DFT results

* monoclinic O2Zr (No. 14), La on the Zr site, charge +2, spin 3/2, about C1 symmetry, nucleus: Zr with 7 O at 2.03 to 2.33 Å, 9.43 Å from the atom with the most spin: DD-PBE0 on HSE06 geometries (remark: a lower, rearranged state exists; the isotropic part is numerically unsure by about 3 MHz; the isotropic part lacks core polarization) isotropic ⁹¹Zr hyperfine coupling a -2.74 MHz
* ordered Hf0.5Zr0.5O2 (No. 7), Cr on the Hf site, polar orthorhombic phase, Hf and Zr in alternate (001) planes, charge 0, spin 1, about C1 symmetry, nucleus: Zr with 7 O at 2.04 to 2.33 Å, 3.34 Å from the atom with the most spin: HSE06 (remark: hardly checked against measurements for such a metal; the isotropic part is numerically unsure by about 3 MHz; the isotropic part lacks core polarization) isotropic ⁹¹Zr hyperfine coupling a -4.58 MHz